formula; system; functional; remark; result
amorphous In-Ga-O with In:Ga = 1:1; "O atom (bonded to 2 In and 1 Ga; 3.71 Å from the defect) at interstitial H (charge -1; as a hydroxyl; nearest metals Ga at 2.6 Å, In at 2.6 Å, In at 2.6 Å, Ga at 3.1 Å and In at 3.2 Å)"; r2SCAN; "such values missed their lab check; a learned potential made the glass; it may ionize in a larger cell; metals trap two of the electrons, and in HSE06 such forms are almost never as stable as charge +1; includes a lasting rearrangement of the glass"; "¹⁷O quadrupolar coupling constant C_Q 5.87 MHz; asymmetry η_Q of the quadrupole coupling tensor 0.17"
amorphous Ga-Zn-O with Ga:Zn = 1:1; "O atom (bonded to 1 Ga and 3 Zn; 3.54 Å from the defect) at interstitial H (charge +1; as a hydroxyl; nearest metals Zn at 2.3 Å, Ga at 2.3 Å, Zn at 2.4 Å, Ga at 2.6 Å and Ga at 2.6 Å)"; HSE06 on r2SCAN geometries; "such values missed their lab check; a learned potential made the glass"; ¹⁷O quadrupolar coupling constant C_Q 3.01 MHz
amorphous In-Zn oxide (In:Zn = 1:1); "O atom (of a hydroxyl; neighbours In at 2.26 Å (which has 5 O), In at 2.27 Å (6 O), In at 2.37 Å (6 O); H at 0.978 Å; 0.98 Å from the defect) at interstitial H (charge +1; as a hydroxyl; nearest metals In at 2.6 Å, In at 2.7 Å, In at 2.7 Å, In at 2.8 Å and In at 2.9 Å)"; r2SCAN; "such values missed their lab check; a learned potential made the glass"; "¹⁷O quadrupolar coupling constant C_Q -5.44 MHz; asymmetry η_Q of the quadrupole coupling tensor 0.44"
amorphous indium gallium zinc oxide with an atomic ratio of In:Ga:Zn = 4:1:1; O atom (bonded to 3 In and 1 Zn at 2.09 to 2.48 Å), quenched, defect-free, sample ID 5; LAK on r2SCAN geometries; "such values missed their lab check; a learned potential made the glass"; ¹⁷O quadrupolar coupling constant C_Q -2.90 MHz